First-principles data

According to RPA@r2SCAN, cubic molybdenum monocarbide has a ΔE relative to the WC-type structure of 290.9 meV atom⁻¹.